At the DFT (r2SCAN) level, Mo₄Ni₂C in Fd-3m shows an electron-phonon resistivity at 300 K of 54.0 micro-ohm cm.
At the DFT (r2SCAN) level, Y₃ZrRh₄ in P4/mmm shows an electron-phonon resistivity at 300 K of 15.0 micro-ohm cm.